Computed values

Within rev-vdW-DF2, SiH3SiH2 on (CH3)3CN-precovered Mo(110) (2.9 (CH3)3CN/nm²) (1.75 nm² cell) (remark: this method missed its lab check on clean surfaces; an adsorbed state may be short-lived; the clean surface's cell may differ in width) is found to have an adsorption energy penalty vs. the clean surface (positive = weaker binding) of 0.10 eV.